First-principles data

Task: estimate the TASK result for an O vacancy near the interface of a SiO₂ layer on top of Si₃N₄ (z = 1.5 Å into a-SiO₂ (z = 0 at interface 1), bonding neighbors: 2 Si) (remark: one site in one model; shallow levels aren't counted; includes a wider rearrangement of the stack).
Answer: stable charge across the gap of amorphous Si3N4 0.00 e